{"compound": "TiPdIn", "space_group": "P-62m", "system": "(10-10) slab, 4.4 Å thick", "method": "GGA-PBEsol", "density of states within about 0.2 eV of the Fermi energy [states/eV per atom]": 1.210, "spin polarization near the Fermi level [%]": 12.89, "maximum site-projected spin moment [Bohr magnetons]": 0.309}